DFT results

Hf7Zr8ReO32 (space group I-42m) | r²SCAN (remark: the magnetic order is undecided) | maximum local moment m_max 0.48 μ_B | magnetization 0.02 T | lowest energy among non-FM spin configurations, referenced to FM 0.0 meV per magnetic atom
ZrCuSiAs (space group P4/nmm) | r2SCAN+rVV10 | computed energy band gap 0.00 eV
Y3Pd4Ga7 (space group C2/m), spin-unpolarized | r2SCAN+rVV10 | mean atomic volume 17.9 Å^3/atom
LiTaO2 (space group P6_3/mmc), (11-20) facet | HSE06, as a correction to r2SCAN | ionisation energy calculated with HSE06 3.71 eV | EA (HSE06) 0.99 eV
Cs4CaCl6 (space group R-3c) | HSE | computed energy band gap 6.36 eV
V2Te2O9 (space group Fdd2) | r²SCAN | density ρ 4.80 g/cm^3 | decomposition energy ΔEd (compound minus competing phases) -2 meV per atom | atomization energy per atom 4.86 eV/atom
SrYIn (space group P6_3/mmc), (10-12) facet | RPBE | E_ads(N) from RPBE -2.39 eV
V2TeO6 (space group P42/mnm) | HSE06 (on a learned potential's structures, which DFT didn't relax again where its forces were small, with any size correction from that potential's own relaxations, and in HSE06's lattice) | HSE06-calculated migration energy Em of Cu_i along the easiest route 1.396 eV
hafnium tin carbide MAX phase, (10-10) facet | r²SCAN | E_vac − EF 3.75 eV
AgCd2GaSe2S2 (space group Cm) | r2SCAN+rVV10 | computed energy band gap 0.40 eV
MnPd72Si23 (space group P1) | r²SCAN (remark: the magnetic order is undecided) | maximum local moment m_max 4.04 μ_B | magnetization 0.04 T | absolute spin polarisation at the Fermi level 3 %
Mg32MnPt16Sn15 (space group Fmm2) | GGA-PBEsol (remark: the magnetic order is undecided) | maximum local moment m_max 3.81 μ_B | magnetization 0.04 T | absolute spin polarisation at the Fermi level 6 %
MgCu2-type ScFe2 | r²SCAN | incompressibility 113 GPa
ScZrAu4 (space group P4/mmm), neutral Zr vacancy | r²SCAN | total magnetic moment difference (cell with one vacancy minus perfect cell) 0.00 μ_B
Pd4Cu5Al (space group P-1) | r²SCAN | G 54 GPa | tensile modulus 147 GPa
ZrTaNi6 (space group P-6m2) | r²SCAN | G 90 GPa | tensile modulus 237 GPa